Task: estimate the PBEsol+DMFT result for CoPt2(0 0 1) surface [Cmcm, #63] (3.8 Å film).
Answer: largest screened d-shell local moment in the paramagnetic phase 1.778 μ_B, maximum short-time (τ = 0) d-shell moment 1.983 μ_B and effective mass enhancement 4.638

Q: What does DFT (r2SCAN) give for Ag4In4TeSe7 [P1, #1]?
A: The E_f is -0.5 eV/atom.